First-principles data

| crystal | symmetry | case | theory | remark | change in defect formation energy at +2% biaxial strain in the (001) plane for charge state -2, with the Fermi level at the VBM [meV] |
|---|---|---|---|---|---|
| α-quartz SiO2 | P3221 | native O interstitial paired with a Zr substitutional on Si, most stable configuration of each charge state | hybrid DFT (HSE06) | depends on the cell's size; it may have changed its form; not checked against measurements | -404 |